DFT results

vdW-DF2 predicts that Pb substituting for Ge (site 1 of 2) in Ge (space group P43212) (1 in 48) (remark: doubtful: it includes the strain energy of another functional's geometry) has a substitutional energy of 0.8 eV.
r²SCAN gives P substituting for S in Mg2Zn2STe3 (space group Pm) (1 in 4) a substitutional energy of 2.6 eV.
HSE gives P at the Se position (site 2 of 3) in triclinic Ba₂Se₃S (space group No. 1) (1 of 18 replaced) a substitutional energy of 1.4 eV.
r²SCAN gives Co at the Ni position (8-fold site) in tetragonal Hf₂IrNi₃Si₄ (space group No. 115) (1 of 12 replaced) a substitutional energy of 0.0 eV.
PET-OMAD-S (machine-learned potential) predicts that Si at the In position (site 3 of 4) in orthorhombic In₇P₆As (space group No. 44) (1 of 14 replaced) has a substitutional energy of 0.3 eV.
HSE06+D3(BJ) gives P substituting for S (next to 3 Ti) in TiMoS2Se2 (space group P3m1) (1 in 8) (remark: doubtful: it includes the strain energy of another functional's geometry) a substitutional energy of 2.6 eV.
SevenNet-l3i5 (machine-learned potential) predicts that P substituting for As in BaCu6As2 (space group P4/mmm) (1 in 8) has a substitutional energy of -0.3 eV.
GGA-PBEsol predicts that Cd substituting for Pd in RhPdGa (space group I4mm) (1 in 9) has a substitutional energy of 0.5 eV.
r2SCAN+SOC predicts that Pt substituting for Au in Li2AuSn2 (space group Fddd) (1 in 6) (remark: doubtful: it includes the strain energy of another functional's geometry) has a substitutional energy of -0.4 eV.
r2SCAN+rVV10 predicts that Be substituting for As (6-fold site) in alpha-As2Te3 (space group C2/m) (1 in 12) (remark: doubtful) has a substitutional energy of 0.2 eV.
r²SCAN gives Br at the S position (next to 3 Mo) in trigonal WMoSTe₃ (space group No. 156) (1 of 6 replaced) (remark: doubtful: it includes the strain energy of another functional's geometry) a substitutional energy of 0.8 eV.
optB88-vdW predicts that W at the Sn position in L12 Pt₃Sn (space group No. 221) (1 of 8 replaced) (remark: doubtful: it includes the strain energy of another functional's geometry) has a substitutional energy of 0.3 eV.
HSE gives Pb substituting for Bi (site 2 of 3) in BaSrMg2Bi4 (space group I4mm) (1 in 20) (remark: doubtful: it includes the strain energy of another functional's geometry) a substitutional energy of 1.2 eV.
GGA-PBEsol predicts that Ge substituting for Si in CrB-type YSi (space group Cmcm) (1 in 16) has a substitutional energy of -0.1 eV.
HSE predicts that Li at the Mg position (4-fold site) in hexagonal Mg₆YAg₄ (space group No. 187) (1 of 18 replaced) has a substitutional energy of 0.0 eV.
GGA-PBEsol predicts that Ga at the Al position (next to 3 Al, 3 Co, 3 Cu and 2 Ir) in monoclinic IrCo₂Cu₂Al₅ (space group No. 12) (1 of 15 replaced) has a substitutional energy of 0.4 eV.
HSE predicts that Cl at the Se position (site 1 of 2) in triclinic Pb₇S₂Se₃Te₂ (space group No. 2) (1 of 6 replaced) has a substitutional energy of 0.0 eV.
MACE-MPA-0 (machine-learned potential) gives In at the Al position in AuCu3-type UAl₃ (1 of 24 replaced) (remark: not the ground state) a substitutional energy of 0.5 eV.
r2SCAN+D3(BJ) predicts that Bi at the Si position in Zn₂SiO₄-V (space group No. 74) (1 of 4 replaced) has a substitutional energy of 7.0 eV.
rMS-RPBEl predicts that Ti at the vanadium position in A15 V₃Pd (1 of 24 replaced) (remark: doubtful: it includes the strain energy of another functional's geometry) has a substitutional energy of -0.4 eV.
GGA-PBEsol predicts that Ca at the Zr position in tetragonal ZrO₂ (space group No. 137) (1 of 16 replaced) has a substitutional energy of 6.5 eV.
DFT-LDA predicts that Al at the Si position (next to 2 Ge and 2 Si) in monoclinic GeSi₂ (space group No. 10) (1 of 16 replaced) (remark: doubtful: it includes the strain energy of another functional's geometry) has a substitutional energy of 0.7 eV.
BEEF-vdW gives Ta at the Ir position in cubic CrIr₃ (space group No. 221) (1 of 24 replaced) (remark: doubtful: it includes the strain energy of another functional's geometry) a substitutional energy of -0.4 eV.
HSE gives Ga at the Si position (9-fold site) in hexagonal LaNi₆Si₄ (space group No. 187) (1 of 12 replaced) a substitutional energy of 0.6 eV.